NaH3Se2O6 [P21/c]
functional: B3LYP
E_f: -1.02 eV per atom
observed: formation enthalpy = -1316.6 kJ/mol (single crystal, 298.15 K, solution/reaction calorimetry)

zincblende BSb
functional: r2SCAN, corrected for spin-orbit coupling
E_f: 0.31 eV per atom

CuBaSeF [P4/nmm]
functional: revPBE+D3
E_f: -2.00 eV per atom

Ga₂EuSe₄ [Fddd]
functional: r2SCAN meta-GGA
E_f: -1.21 eV per atom

Li₂SO₄·H₂O [P2₁]
functional: B3LYP
E_f: -1.73 eV per atom
observed: formation enthalpy = -414.2 kcal/mol for Li2SO4(H2O) (298 K)

Fe2P-type Pt₂Ge
functional: r2SCAN meta-GGA
E_f: -0.36 eV per atom

YB₆ [Pm3̄m]
functional: BLYP
E_f: -0.43 eV per atom

wolframite-type WMgO₄
functional: BLYP
E_f: -2.61 eV per atom
observed: formation enthalpy = -1515.9 kJ/mol (monoclinic, 298.15 K)